Calculated properties

compound  symmetry  system  functional  remark  result
WMoSe4  P-6m2  -1% biaxial strain in the (0001) plane  r²SCAN+D3(BJ)  -  hole mass (harmonic mean over directions) 0.925 m_e; energy relative to the unstrained cell 2.907 meV/atom; mean in-plane stress, positive in tension -2.311 GPa
CrS2  R-3m  -  rev-vdW-DF2  doubtful  volume 17 Å³ per atom
Janus SnSSe  P3m1  -  optB88-vdW  -  elastic constant C33 30.42 GPa; elastic constant C44 10.17 GPa
bridgmanite (MgSiO3)  Pnma  +1.5% uniaxial strain along [100], other dimensions held  DFT (PBEsol)  -  mean distance to the nearest neighbour 1.851 Å; shortest distance from Si to its first shell of neighbours 1.808 Å; longest distance from Si to its first shell of neighbours 1.809 Å
Pb2NbRuO6  P4/mmm  under biaxial strain of -0.75% in the (001) plane  MACE-MPA-0 (machine-learned potential)  -  energy relative to the unstrained cell 1.248 meV/atom; mean in-plane stress, positive in tension -1.997 GPa
CdSn2ZnO4  P4mm  at 3 gigapascals  HSE06@PBE  -  calculated band gap 1.6 eV
monoclinic Cu2GeS3  Cc  under biaxial strain of -1% in the (001) plane  DFT (PBEsol)  -  longest distance from S to its first shell of neighbours 2.357 Å; strain normal to the (001) plane 0.750 %
GeZr2TiO8  I-4  -  DFT (PBEsol)  -  calculated band gap 3.2 eV